Relaxed structures from a DFT study of Hf on Ga's site in GaAl3P4 (P-43m)

They can include metastable forms and reference structures, such as a clean host or a free molecule. Learned potentials proposed many of the starting structures, and made any amorphous part.

A periodic cell (Al18Ga5HfP24, charge +1), relaxed in r2SCAN with forces of up to 0.13 eV/Å left:
48
Lattice="-5.4726 -5.4726 5.4726 -5.4726 5.4726 5.4726 -5.4726 0 -10.9453" pbc="T T T"
P -6.828 1.358 -6.848
Al -8.16 -2.692 -5.49
Ga -5.46 -0.003 -5.479
Al -8.172 2.702 -5.45
P -6.821 -1.351 -4.099
P -9.572 1.361 -4.105
P -9.493 -4.024 -4.028
Al -13.645 0.023 -2.77
Al -2.779 -0.018 -2.783
Al -10.956 -2.692 -2.697
Al -8.2 0.003 -2.735
Al -10.915 2.7 -2.703
Al -5.474 2.733 -2.738
P -6.827 -4.092 -1.355
P -9.565 -1.35 -1.358
P -4.106 -1.371 -1.377
P -12.309 1.357 -1.354
P -6.839 1.373 -1.375
P -9.566 4.101 -1.369
Al -8.206 -2.732 -0.004
Ga -10.935 -0.003 0.015
Ga -5.479 -0.002 -0.023
Al -8.208 2.727 -0.003
P -9.586 -4.09 1.349
P -4.106 1.358 1.349
P -12.309 -1.37 1.371
P -6.847 -1.35 1.35
P -9.576 1.373 1.368
P -6.849 4.102 1.362
Al -5.458 -2.692 2.691
Al -8.213 0.002 2.726
Al -10.942 2.733 2.73
Al -5.501 2.702 2.696
Al -13.635 -0.017 2.776
Al -2.772 0.021 2.765
P -6.921 -4.025 4.022
P -4.036 4.03 4.033
P -9.591 -1.353 4.09
P -4.11 -1.369 4.11
P -6.844 1.361 4.098
Al -8.244 2.7 5.444
Hf -5.474 -5.459 5.474
Al -8.254 -2.691 5.483
Ga -10.952 -0.006 5.471
Ga -5.471 0.006 5.469
P -6.832 -1.367 6.83
P -9.59 1.357 6.842
P -6.911 4.025 6.91

A periodic cell (Al18Ga5HfP24, charge -1, atomic moments summing to 0.8 μB), relaxed in r2SCAN with forces of up to 0.15 eV/Å left:
48
Lattice="-5.4726 -5.4726 5.4726 -5.4726 5.4726 5.4726 -5.4726 0 -10.9453" pbc="T T T"
P -6.828 1.365 -6.862
Al -8.176 -2.723 -5.487
Ga -5.458 0.007 -5.501
Al -8.192 2.725 -5.497
P -6.817 -1.348 -4.117
P -9.561 1.368 -4.111
P -9.484 -4.024 -4.032
Al -2.755 0.001 -2.781
Al -10.931 -2.711 -2.73
Al -5.471 -2.727 -2.743
Al -13.658 0 -2.749
Al -8.199 0 -2.745
Al -10.926 2.683 -2.704
P -6.833 -4.085 -1.357
P -14.994 -1.394 -1.422
P -4.09 -1.374 -1.386
P -9.571 -1.34 -1.352
P -6.84 1.377 -1.378
P -9.558 4.099 -1.383
P -12.303 1.339 -1.346
Al -8.205 -2.714 -0.005
Ga -10.937 -0.008 0.03
Ga -5.463 0.003 -0.028
Al -8.205 2.736 -0.003
Hf -0.071 -0.003 0.065
P -9.586 -4.09 1.341
P -6.834 -1.343 1.345
P -4.099 1.368 1.341
P -12.313 -1.386 1.378
P -9.57 1.379 1.377
P -6.85 4.093 1.369
Al -10.938 -2.729 2.735
Al -5.467 -2.721 2.708
Al -13.639 0.002 2.749
Al -8.201 0.004 2.732
Al -5.452 2.727 2.72
Al -2.765 0.03 2.751
P -6.929 -4.019 4.014
P -4.111 -1.369 4.107
P -9.596 -1.337 4.098
P -6.835 1.371 4.095
Al -8.225 -2.702 5.46
Ga -10.965 -0.003 5.475
Ga -5.468 0.001 5.468
Al -8.248 2.678 5.461
P -6.827 -1.368 6.826
P -9.598 1.337 6.851
P -6.966 3.967 6.958

A periodic cell (Al18Ga5HfP24, charge -3), relaxed in r2SCAN with forces of up to 0.10 eV/Å left:
48
Lattice="-5.4726 -5.4726 5.4726 -5.4726 5.4726 5.4726 -5.4726 0 -10.9453" pbc="T T T"
Hf -5.663 -0.016 -10.738
P -6.842 1.388 -6.843
Al -8.162 -2.726 -5.508
Ga -5.47 0.03 -5.486
Al -8.216 2.788 -5.497
P -9.447 -4.051 -4.055
P -6.821 -1.347 -4.111
P -9.551 1.362 -4.136
Al -10.941 -2.764 -2.777
Al -8.208 0.004 -2.753
Al -2.758 0.003 -2.788
Al -5.467 -2.726 -2.743
Al -13.652 -0.024 -2.75
Al -10.891 2.662 -2.708
P -9.581 -1.363 -1.389
P -4.097 -1.358 -1.377
P -12.287 1.322 -1.353
P -6.852 1.388 -1.378
P -9.571 4.114 -1.379
P -6.824 -4.073 -1.349
Al -8.207 -2.706 -0.015
Ga -10.918 -0.018 0.024
Ga -5.48 0.023 -0.011
Al -8.212 2.737 -0.004
P -9.593 -4.068 1.347
P -12.307 -1.371 1.386
P -6.842 -1.349 1.355
P -9.569 1.386 1.381
P -4.124 1.393 1.361
P -6.86 4.11 1.352
Al -10.938 -2.718 2.741
Al -5.441 -2.73 2.696
Al -8.196 0.012 2.735
Al -2.733 0.068 2.713
Al -5.467 2.787 2.742
Al -13.632 0.001 2.752
P -6.887 -4.066 3.98
P -9.56 -1.361 4.105
P -4.084 -1.36 4.085
P -6.821 1.369 4.089
Al -8.249 2.666 5.423
Al -8.177 -2.77 5.46
Ga -10.949 -0.008 5.459
Ga -5.461 -0.025 5.458
P -6.825 -1.382 6.818
P -9.581 1.323 6.835
P -7.023 3.888 7.017
P -9.578 -1.3 9.569

A periodic cell (Al18Ga5HfP24, charge -2, atomic moments summing to 0.5 μB), relaxed in r2SCAN with forces of up to 0.15 eV/Å left:
48
Lattice="-5.4726 -5.4726 5.4726 -5.4726 5.4726 5.4726 -5.4726 0 -10.9453" pbc="T T T"
P -6.83 1.37 -6.86
Al -8.158 -2.723 -5.494
Ga -5.464 0.029 -5.493
Al -8.187 2.75 -5.493
P -9.464 -4.04 -4.052
P -6.815 -1.346 -4.111
P -9.551 1.36 -4.126
Al -10.93 -2.735 -2.751
Al -2.748 -0.001 -2.771
Al -13.663 -0.026 -2.737
Al -8.201 0.009 -2.748
Al -10.897 2.667 -2.702
P -6.829 -4.076 -1.353
P -15.029 -1.367 -1.383
P -9.573 -1.351 -1.371
P -4.091 -1.369 -1.377
P -12.293 1.329 -1.352
P -6.846 1.386 -1.378
P -9.563 4.109 -1.379
Al -8.208 -2.717 -0.011
Ga -10.93 -0.009 0.026
Ga -5.469 0.015 -0.021
Al -8.21 2.73 -0.005
Hf -0.153 0.007 0.121
P -9.588 -4.079 1.349
P -6.843 -1.341 1.346
P -4.107 1.378 1.349
P -12.309 -1.377 1.384
P -9.57 1.383 1.377
P -6.859 4.102 1.363
Al -10.94 -2.73 2.737
Al -5.456 -2.71 2.689
Al -13.64 0.009 2.747
Al -8.198 0.009 2.736
Al -2.743 0.029 2.722
Al -10.941 2.74 2.73
Al -5.466 2.763 2.729
P -6.921 -4.016 3.985
P -4.095 -1.368 4.094
P -9.586 -1.343 4.103
P -6.825 1.363 4.091
Al -8.244 2.672 5.441
Al -8.213 -2.715 5.461
Ga -10.963 -0.002 5.472
Ga -5.466 -0.024 5.463
P -6.832 -1.373 6.83
P -9.59 1.327 6.844
P -6.984 3.915 6.985

A periodic cell (Al18Ga5HfP24, charge -2, atomic moments summing to 1 μB), relaxed in r2SCAN with forces of up to 0.13 eV/Å left:
48
Lattice="-5.4726 -5.4726 5.4726 -5.4726 5.4726 5.4726 -5.4726 0 -10.9453" pbc="T T T"
P -6.83 1.348 -6.856
Al -8.177 -2.722 -5.476
Ga -5.454 0.01 -5.489
Al -8.184 2.72 -5.485
P -12.297 -1.379 -4.117
P -6.82 -1.339 -4.11
P -9.574 1.373 -4.111
P -9.478 -4.027 -4.019
Al -13.655 -0.01 -2.752
Al -2.756 -0.005 -2.767
Al -10.933 -2.723 -2.718
Al -5.477 -2.729 -2.742
Al -8.207 0.014 -2.747
Al -10.939 2.719 -2.713
P -6.833 -4.086 -1.353
P -4.103 -1.372 -1.384
P -9.568 -1.34 -1.359
P -12.309 1.343 -1.357
P -6.839 1.381 -1.377
P -9.559 4.102 -1.372
Al -8.206 -2.716 -0.002
Ga -10.941 -0.004 0.018
Ga -5.471 0.001 -0.022
Hf -0.014 0.004 0.002
Al -8.208 2.731 -0.002
P -9.584 -4.085 1.348
P -12.314 -1.374 1.376
P -6.842 -1.342 1.354
P -9.576 1.379 1.375
P -4.105 1.353 1.352
P -6.852 4.098 1.364
Al -10.941 -2.728 2.733
Al -5.473 -2.726 2.711
Al -8.202 0.015 2.74
Al -2.757 -0.003 2.744
Al -5.472 2.723 2.718
Al -13.657 -0.001 2.753
P -6.945 -4.021 4.006
P -4.108 -1.381 4.106
P -9.594 -1.339 4.097
P -6.842 1.375 4.11
Al -8.236 -2.714 5.464
Ga -10.96 0.006 5.477
Ga -5.468 -0.016 5.467
Al -8.241 2.716 5.478
P -9.588 1.34 6.851
P -6.932 4.01 6.931
P -9.491 -1.439 9.491

A periodic cell (Al18Ga5HfP24, atomic moments summing to 0.5 μB), relaxed in r2SCAN with forces of up to 0.14 eV/Å left:
48
Lattice="-5.4726 -5.4726 5.4726 -5.4726 5.4726 5.4726 -5.4726 0 -10.9453" pbc="T T T"
P -6.813 1.351 -6.859
Al -8.159 -2.687 -5.478
Ga -5.441 0.006 -5.494
Al -8.172 2.692 -5.474
P -6.806 -1.333 -4.109
P -9.568 1.354 -4.104
P -9.489 -4 -4.039
Al -2.757 -0.001 -2.758
Al -10.94 -2.692 -2.708
Al -5.473 -2.732 -2.745
Al -13.669 0.006 -2.746
Al -8.201 0 -2.736
Al -10.932 2.692 -2.706
P -6.838 -4.089 -1.361
P -4.097 -1.381 -1.38
P -6.837 1.377 -1.378
P -9.56 4.095 -1.382
P -9.574 -1.34 -1.348
P -12.314 1.352 -1.346
Al -8.206 -2.723 -0.005
Ga -10.948 -0.001 0.025
Ga -5.465 0.001 -0.031
Hf -0.006 0.007 0.006
Al -8.207 2.731 -0.004
P -6.838 -1.342 1.34
P -4.098 1.356 1.34
P -9.576 -4.089 1.353
P -12.317 -1.382 1.374
P -9.576 1.376 1.372
P -6.855 4.095 1.374
Al -10.942 -2.733 2.735
Al -5.473 -2.696 2.7
Al -13.656 0 2.749
Al -8.211 0 2.727
Al -2.752 0.006 2.744
Al -5.48 2.697 2.701
P -6.924 -4.002 4.031
P -4.037 4.002 4.038
P -4.103 -1.364 4.104
P -9.607 -1.333 4.099
P -6.845 1.355 4.097
Al -8.253 -2.683 5.468
Ga -10.973 0.002 5.483
Ga -5.472 -0.003 5.47
Al -8.244 2.687 5.465
P -6.842 -1.36 6.839
P -9.603 1.348 6.85
P -6.917 3.993 6.913

A periodic cell (Al36Ga11HfP48, charge +1), relaxed in r2SCAN:
96
Lattice="5.4726 10.9453 5.4726 5.4726 5.4726 -10.9453 -5.4726 10.9453 -5.4726" pbc="T T T"
Al 0.022 13.647 -13.637
P 1.371 15.055 -12.306
Al 2.703 8.252 -10.923
Ga 0.003 10.953 -10.944
Al 2.742 13.683 -10.937
Ga -0.001 16.422 -10.936
Al 2.734 19.153 -10.936
P 4.105 9.589 -9.576
P 1.371 12.319 -9.577
P -1.369 15.053 -9.575
P 4.104 15.055 -9.575
P 1.369 17.788 -9.573
P 4.103 20.527 -9.577
Al -2.694 10.973 -8.253
Al 2.692 5.501 -8.166
Al -0.001 8.218 -8.204
Al 5.452 8.253 -8.169
Al 2.734 10.954 -8.204
Al 0.009 13.689 -8.214
Al 5.466 13.68 -8.212
Al 2.735 16.416 -8.209
Al 5.465 19.153 -8.211
Al 2.733 21.885 -8.209
P 4.1 6.849 -6.837
P 1.371 9.58 -6.842
P 6.846 9.59 -6.826
P -1.364 12.322 -6.845
P 4.1 12.32 -6.842
P 1.371 15.049 -6.843
P 6.833 15.055 -6.843
P 4.098 17.791 -6.846
P 1.364 20.525 -6.843
P 6.831 20.531 -6.849
P 4.094 23.252 -6.833
Al 2.741 2.746 -5.473
Ga 0.002 5.48 -5.469
Al 2.732 8.216 -5.464
Ga 0.009 10.95 -5.474
Ga 5.46 10.948 -5.468
Al 8.165 13.646 -5.493
Al -2.696 13.726 -5.493
Al 2.735 13.683 -5.473
Ga 0.005 16.421 -5.485
Ga 5.462 16.425 -5.473
Al 2.733 19.158 -5.481
Al -2.692 8.175 -5.45
P 1.369 6.846 -4.101
P -1.36 9.583 -4.102
P 4.102 9.577 -4.102
P 1.373 12.316 -4.105
P 6.829 12.307 -4.096
P -1.352 15.063 -4.099
P 4.103 15.053 -4.108
P 1.376 17.78 -4.116
P 6.836 17.796 -4.104
P 4.113 20.52 -4.119
P -4.04 12.39 -4.04
P 9.5 14.982 -4.026
Al 0.022 2.779 -2.769
Al -0.022 19.119 -2.78
Al -2.731 5.473 -2.73
Al 2.742 5.481 -2.739
Al 0.009 8.211 -2.73
Al 5.472 8.21 -2.738
Al -2.697 10.932 -2.697
Al 2.736 10.943 -2.739
Al 0.01 13.681 -2.738
Al 5.463 13.685 -2.739
Al 2.736 16.413 -2.739
P 1.37 4.116 -1.368
P 4.103 6.848 -1.372
P -1.372 6.851 -1.372
P 1.37 9.582 -1.368
P -1.36 12.327 -1.36
P 4.098 12.318 -1.375
P 6.826 15.047 -1.36
P 1.368 15.054 -1.369
P -1.373 17.788 -1.373
P 4.113 17.779 -1.378
P 1.446 20.453 -1.446
Ga 0 5.488 0
Al 2.733 8.208 -0.007
Ga -0.001 10.943 0
Ga 5.471 10.952 -0.011
Al 2.734 13.68 -0.007
Ga -0.001 16.415 0
Hf 0.007 21.872 0.006
P 1.37 6.849 1.37
P 4.102 9.582 1.36
P 1.36 12.322 1.361
P 6.84 12.322 1.363
P 4.096 15.058 1.359
P 1.371 17.788 1.371
Al 2.73 5.472 2.731
Al 2.7 10.929 2.701
P 4.046 12.38 4.046

A periodic cell (Al36Ga11HfP48, atomic moments summing to 0.5 μB), relaxed in r2SCAN:
96
Lattice="5.4726 10.9453 5.4726 5.4726 5.4726 -10.9453 -5.4726 10.9453 -5.4726" pbc="T T T"
P 1.469 17.883 -14.942
Al 2.777 16.4 -13.639
P 1.365 15.042 -12.312
P 4.117 17.792 -12.299
Hf 5.473 5.551 -10.939
Al 2.7 8.231 -10.933
Ga 0.001 10.944 -10.946
Al 2.736 13.678 -10.941
Ga -0.005 16.416 -10.946
Al 2.738 19.151 -10.934
P 4.105 9.572 -9.578
P 1.373 12.309 -9.579
P -1.369 15.048 -9.576
P 4.107 15.045 -9.578
P 1.368 17.782 -9.575
P 4.104 20.524 -9.571
Al 0.006 8.205 -8.211
Al 5.458 8.241 -8.159
Al 2.736 10.941 -8.21
Al 0.003 13.675 -8.217
Al 5.472 13.676 -8.205
Al 2.737 16.409 -8.212
Al 5.473 19.149 -8.21
Al 0 19.152 -8.21
Al 2.737 21.89 -8.202
Al 5.468 24.592 -8.19
P -1.371 12.31 -6.857
P 4.086 6.839 -6.84
P 1.369 9.576 -6.843
P 6.844 9.593 -6.816
P 4.098 12.313 -6.843
P 1.37 15.041 -6.849
P 6.843 15.043 -6.837
P 4.104 17.78 -6.849
P 1.368 20.519 -6.843
P 6.832 20.533 -6.849
P 4.096 23.252 -6.821
Al 2.734 2.734 -5.465
Ga -0.008 5.481 -5.471
Al 2.729 8.207 -5.468
Ga -0.001 10.945 -5.478
Ga 5.466 10.954 -5.458
Al -2.697 13.707 -5.488
Al 2.736 13.68 -5.472
Al 8.2 13.655 -5.469
Ga 0.012 16.419 -5.486
Ga 5.473 16.416 -5.471
Al 2.744 19.151 -5.482
P 1.366 6.84 -4.1
P -1.37 9.573 -4.11
P 4.101 9.573 -4.103
P 1.371 12.31 -4.106
P 6.832 12.313 -4.089
P 4.105 15.047 -4.104
P -1.349 15.062 -4.104
P 1.381 17.777 -4.123
P 6.846 17.778 -4.096
P 4.129 20.509 -4.127
P 9.531 14.992 -4.044
Al 0.006 19.118 -2.754
Al 2.766 21.867 -2.767
Al 2.735 5.469 -2.739
Al 0.001 8.206 -2.738
Al 2.734 10.938 -2.735
Al 0.008 13.677 -2.736
Al 5.466 13.682 -2.726
Al -2.737 16.413 -2.736
Al 2.74 16.416 -2.737
Al 8.177 16.395 -2.705
P 1.368 4.101 -1.371
P -1.372 6.845 -1.372
P 4.102 6.839 -1.377
P 1.366 9.573 -1.368
P 4.099 12.308 -1.369
P 1.371 15.051 -1.371
P -1.37 17.782 -1.371
P 4.11 17.789 -1.377
P 1.41 20.47 -1.426
P 6.816 15.044 -1.34
Ga -0.001 5.474 -0.002
Al 2.738 8.202 -0.005
Ga 0.001 10.941 0.001
Ga 5.475 10.942 0.001
Al 2.735 13.678 -0.004
Ga 0.001 16.413 0.002
Al 2.742 19.131 -0.002
P 1.369 6.842 1.369
P 4.108 9.566 1.365
P 1.357 12.314 1.353
P 6.852 12.307 1.37
P 4.096 15.063 1.354
P 1.369 17.783 1.371
Al 2.699 10.925 2.695
Al 5.488 13.71 2.691
Al 2.738 16.414 2.735
P 4.008 12.402 3.999

A periodic cell (Al18Ga5HfP24, charge +1), relaxed in HSE06:
48
Lattice="-5.4726 -5.4726 5.4726 -5.4726 5.4726 5.4726 -5.4726 0 -10.9453" pbc="T T T"
P -6.828 1.358 -6.848
Al -8.16 -2.692 -5.49
Ga -5.46 -0.003 -5.479
Al -8.172 2.702 -5.45
P -6.821 -1.351 -4.099
P -9.572 1.361 -4.105
P -9.493 -4.024 -4.028
Al -13.645 0.023 -2.77
Al -2.779 -0.018 -2.783
Al -10.956 -2.692 -2.697
Al -8.2 0.003 -2.735
Al -10.915 2.7 -2.703
Al -5.474 2.733 -2.738
P -6.827 -4.092 -1.355
P -9.565 -1.35 -1.358
P -4.106 -1.371 -1.377
P -12.309 1.357 -1.354
P -6.839 1.373 -1.375
P -9.566 4.101 -1.369
Al -8.206 -2.732 -0.004
Ga -10.935 -0.003 0.015
Ga -5.479 -0.002 -0.023
Al -8.208 2.727 -0.003
P -9.586 -4.09 1.349
P -4.106 1.358 1.349
P -12.309 -1.37 1.371
P -6.847 -1.35 1.35
P -9.576 1.373 1.368
P -6.849 4.102 1.362
Al -5.458 -2.692 2.691
Al -8.213 0.002 2.726
Al -10.942 2.733 2.73
Al -5.501 2.702 2.696
Al -13.635 -0.017 2.776
Al -2.772 0.021 2.765
P -6.921 -4.025 4.022
P -4.036 4.03 4.033
P -9.591 -1.353 4.09
P -4.11 -1.369 4.11
P -6.844 1.361 4.098
Al -8.244 2.7 5.444
Hf -5.474 -5.459 5.474
Al -8.254 -2.691 5.483
Ga -10.952 -0.006 5.471
Ga -5.471 0.006 5.469
P -6.832 -1.367 6.83
P -9.59 1.357 6.842
P -6.911 4.025 6.91

A periodic cell (Al18Ga5HfP24, charge -1, net moment 2 μB), relaxed in HSE06 with forces of up to 0.12 eV/Å left:
48
Lattice="-5.4726 -5.4726 5.4726 -5.4726 5.4726 5.4726 -5.4726 0 -10.9453" pbc="T T T"
P -6.815 1.348 -6.855
P -9.532 4.056 -6.883
P -9.569 -1.346 -6.846
Al -8.189 -2.723 -5.49
Ga -5.447 0.007 -5.48
Al -8.182 2.715 -5.498
P -6.827 -1.347 -4.12
P -9.557 1.367 -4.114
P -9.479 -4.021 -4.029
Al -2.757 -0.002 -2.77
Al -10.948 -2.725 -2.743
Al -5.474 -2.715 -2.744
Al -13.68 0.003 -2.728
Al -8.202 0.002 -2.743
Al -10.931 2.671 -2.704
P -6.84 -4.076 -1.362
P -4.095 -1.376 -1.372
P -9.585 -1.349 -1.37
P -6.838 1.389 -1.391
P -9.569 4.096 -1.382
P -12.309 1.335 -1.338
Al -8.206 -2.698 -0.008
Ga -10.927 -0.003 0.027
Ga -5.479 0.006 -0.031
Al -8.206 2.74 -0.006
Hf -0.072 0.014 0.067
P -4.109 1.358 1.34
P -9.57 -4.077 1.351
P -12.314 -1.373 1.368
P -6.823 -1.352 1.356
P -9.569 1.387 1.381
P -6.848 4.099 1.365
Al -10.935 -2.714 2.731
Al -5.453 -2.727 2.722
Al -8.201 0.001 2.728
Al -2.739 0.033 2.725
Al -5.459 2.72 2.715
Al -13.648 0 2.752
P -6.925 -4.02 4.005
P -9.58 -1.348 4.107
P -6.839 1.367 4.091
Al -8.214 -2.725 5.47
Ga -10.966 0 5.462
Ga -5.47 0.003 5.469
Al -8.244 2.674 5.466
P -6.842 -1.352 6.834
P -9.601 1.33 6.847
P -6.946 3.963 6.946

A periodic cell (Al18Ga5HfP24, net moment 1 μB), relaxed in HSE06 with forces of up to 0.11 eV/Å left:
48
Lattice="-5.4726 -5.4726 5.4726 -5.4726 5.4726 5.4726 -5.4726 0 -10.9453" pbc="T T T"
P -6.809 1.347 -6.863
Al -8.161 -2.684 -5.478
Ga -5.442 0.005 -5.488
Al -8.168 2.688 -5.477
P -6.807 -1.337 -4.104
P -9.569 1.361 -4.106
P -9.487 -3.994 -4.035
Al -2.756 0 -2.759
Al -10.939 -2.69 -2.708
Al -5.469 -2.731 -2.741
Al -13.668 0.003 -2.746
Al -8.203 0.005 -2.741
Al -10.937 2.694 -2.706
P -6.843 -4.087 -1.366
P -4.094 -1.378 -1.379
P -6.841 1.379 -1.382
P -9.563 4.095 -1.381
P -9.57 -1.338 -1.349
P -12.317 1.351 -1.345
Al -8.207 -2.722 -0.004
Ga -10.944 0.003 0.024
Ga -5.469 0.003 -0.035
Al -8.207 2.734 -0.004
P -6.844 -1.336 1.339
P -4.099 1.352 1.337
P -9.574 -4.088 1.356
P -12.319 -1.378 1.369
P -9.573 1.38 1.373
P -6.852 4.097 1.371
Al -10.947 -2.731 2.731
Al -5.476 -2.69 2.698
Al -13.66 -0.001 2.749
Al -8.212 0.005 2.731
Al -2.748 0.003 2.739
Al -5.48 2.694 2.698
P -6.929 -3.993 4.024
P -4.031 3.993 4.032
P -4.103 -1.361 4.1
P -9.608 -1.337 4.095
P -6.847 1.361 4.098
Hf -5.474 -5.462 5.47
Al -8.254 -2.684 5.468
Ga -10.974 0.005 5.477
Ga -5.471 0.001 5.468
Al -8.249 2.687 5.471
P -6.84 -1.359 6.836
P -9.607 1.345 6.855
P -6.915 3.991 6.908

A periodic cell (Al18Ga5HfP24, charge -3), relaxed in HSE06:
48
Lattice="-5.4726 -5.4726 5.4726 -5.4726 5.4726 5.4726 -5.4726 0 -10.9453" pbc="T T T"
Hf -5.667 -0.02 -10.742
P -6.849 1.396 -6.837
Al -8.173 -2.724 -5.514
Ga -10.932 -0.038 -5.484
Ga -5.475 0.032 -5.487
Al -8.231 2.798 -5.496
P -9.448 -4.055 -4.063
P -6.829 -1.349 -4.116
P -9.549 1.358 -4.138
Al -10.945 -2.774 -2.782
Al -8.214 0 -2.752
Al -2.75 -0.001 -2.776
Al -5.477 -2.725 -2.74
Al -13.651 -0.018 -2.746
Al -10.884 2.664 -2.71
P -6.838 -4.074 -1.353
P -9.587 -1.371 -1.389
P -4.101 -1.361 -1.375
P -12.287 1.327 -1.351
P -6.851 1.39 -1.386
P -9.57 4.11 -1.369
Al -8.208 -2.702 -0.007
Ga -10.917 -0.016 0.021
Ga -5.479 0.028 -0.014
Al -8.209 2.732 0
P -9.589 -4.074 1.351
P -12.307 -1.37 1.379
P -6.831 -1.348 1.358
P -9.571 1.386 1.387
P -4.131 1.4 1.365
P -6.854 4.112 1.353
Al -10.933 -2.716 2.738
Al -5.429 -2.727 2.7
Al -13.645 -0.005 2.745
Al -8.194 0.008 2.738
Al -2.721 0.077 2.7
Al -5.47 2.795 2.755
P -6.874 -4.065 3.973
P -9.559 -1.365 4.114
P -4.074 -1.348 4.074
P -6.815 1.36 4.088
Al -8.242 2.665 5.418
Al -8.17 -2.784 5.461
Ga -10.951 0.001 5.456
P -6.832 -1.389 6.822
P -9.577 1.325 6.834
P -7.021 3.881 7.018
P -9.577 -1.286 9.567

A periodic cell (Al18Ga5HfP24, charge -2, net moment 3 μB), relaxed in HSE06:
48
Lattice="-5.4726 -5.4726 5.4726 -5.4726 5.4726 5.4726 -5.4726 0 -10.9453" pbc="T T T"
P -6.83 1.347 -6.855
Al -8.19 -2.728 -5.479
Ga -5.452 0.014 -5.485
Al -8.185 2.721 -5.484
P -6.826 -1.343 -4.118
P -9.571 1.37 -4.113
P -9.483 -4.024 -4.017
Al -2.748 -0.003 -2.751
Al -10.943 -2.723 -2.725
Al -5.484 -2.725 -2.74
Al -13.664 -0.001 -2.736
Al -8.212 0.008 -2.75
Al -10.941 2.716 -2.722
P -6.846 -4.086 -1.361
P -4.1 -1.379 -1.38
P -9.576 -1.344 -1.36
P -6.844 1.387 -1.39
P -9.566 4.097 -1.372
P -12.301 1.345 -1.349
Al -8.203 -2.709 0
Ga -10.935 0 0.026
Ga -5.473 0.007 -0.034
Al -8.208 2.732 -0.003
P -4.113 1.351 1.35
P -9.572 -4.086 1.351
P -12.311 -1.377 1.377
P -6.827 -1.34 1.354
P -9.573 1.387 1.384
P -6.854 4.1 1.367
Al -10.93 -2.727 2.733
Al -5.464 -2.729 2.717
Al -13.669 -0.006 2.745
Al -8.2 0.009 2.738
Al -2.748 0 2.729
Al -5.478 2.721 2.72
P -6.932 -4.021 4.009
P -4.102 -1.368 4.101
P -9.59 -1.339 4.107
P -6.844 1.368 4.108
Hf -5.478 -5.467 5.474
Al -8.231 -2.726 5.467
Ga -10.968 0.01 5.474
Ga -5.471 -0.02 5.47
Al -8.231 2.716 5.48
P -6.842 -1.372 6.834
P -9.588 1.338 6.846
P -6.921 4.015 6.923
P -9.494 -1.448 9.492

A periodic cell (Al18Ga5HfP24, charge +1), relaxed in DD-RSH-CAM with forces of up to 0.19 eV/Å left:
48
Lattice="-5.4726 -5.4726 5.4726 -5.4726 5.4726 5.4726 -5.4726 0 -10.9453" pbc="T T T"
P -6.832 1.361 -6.85
Hf -10.947 -5.457 -5.469
Al -8.167 -2.697 -5.492
Ga -5.458 0.001 -5.475
Al -8.176 2.706 -5.451
P -6.826 -1.359 -4.101
P -9.57 1.366 -4.104
P -9.505 -4.031 -4.036
Al -13.65 0.022 -2.761
Al -2.769 -0.018 -2.776
Al -10.96 -2.695 -2.703
Al -8.204 -0.001 -2.741
Al -10.914 2.705 -2.705
Al -5.472 2.733 -2.738
P -6.84 -4.089 -1.367
P -9.566 -1.357 -1.363
P -4.103 -1.373 -1.38
P -12.308 1.361 -1.357
P -6.848 1.376 -1.386
P -9.565 4.099 -1.369
Al -8.207 -2.732 -0.002
Ga -10.929 0.001 0.017
Ga -5.483 0.001 -0.026
Al -8.207 2.726 -0.004
P -9.576 -4.09 1.359
P -12.309 -1.373 1.372
P -6.848 -1.355 1.356
P -9.566 1.376 1.378
P -4.108 1.362 1.352
P -6.85 4.1 1.361
Al -5.455 -2.697 2.694
Al -8.21 -0.001 2.734
Al -10.943 2.733 2.73
Al -5.502 2.707 2.699
Al -13.644 -0.019 2.767
Al -2.766 0.022 2.756
P -6.907 -4.033 4.03
P -4.048 4.037 4.044
P -9.587 -1.36 4.095
P -4.104 -1.368 4.103
P -6.844 1.365 4.097
Al -8.241 2.704 5.444
Al -8.246 -2.699 5.485
Ga -10.956 0.002 5.467
Ga -5.471 0.005 5.469
P -6.839 -1.366 6.835
P -9.583 1.358 6.845
P -6.901 4.031 6.9

A periodic cell (Al18Ga5HfP24, charge -1, net moment 2 μB), relaxed in DD-RSH-CAM:
48
Lattice="-5.4726 -5.4726 5.4726 -5.4726 5.4726 5.4726 -5.4726 0 -10.9453" pbc="T T T"
P -6.82 1.358 -6.862
P -9.529 4.048 -6.887
Al -8.182 -2.716 -5.487
Ga -5.45 0.008 -5.487
Al -8.184 2.712 -5.493
P -6.82 -1.347 -4.112
P -9.557 1.367 -4.107
P -9.478 -4.014 -4.031
Al -2.756 0.003 -2.769
Al -10.941 -2.721 -2.738
Al -5.47 -2.72 -2.744
Al -13.679 0.003 -2.731
Al -8.201 0 -2.743
Al -10.932 2.675 -2.706
P -6.84 -4.078 -1.366
P -4.09 -1.378 -1.38
P -9.577 -1.346 -1.363
P -6.841 1.386 -1.388
P -9.564 4.094 -1.386
P -12.316 1.342 -1.345
Al -8.206 -2.706 -0.007
Ga -10.935 -0.001 0.027
Ga -5.471 0.007 -0.029
Al -8.205 2.741 -0.007
Hf -0.065 0.007 0.065
P -6.834 -1.347 1.349
P -4.098 1.363 1.344
P -9.573 -4.078 1.352
P -12.318 -1.38 1.374
P -9.565 1.386 1.378
P -6.852 4.096 1.371
Al -10.937 -2.719 2.733
Al -5.462 -2.719 2.715
Al -8.204 0 2.729
Al -2.74 0.029 2.728
Al -5.46 2.717 2.714
Al -13.65 0.001 2.75
P -6.921 -4.015 4.008
P -4.097 -1.359 4.098
P -9.586 -1.347 4.101
P -6.843 1.369 4.087
Al -8.217 -2.72 5.467
Ga -10.967 0.002 5.469
Ga -5.471 0.002 5.469
Al -8.246 2.672 5.464
P -6.841 -1.361 6.838
P -9.598 1.337 6.856
P -6.951 3.96 6.945
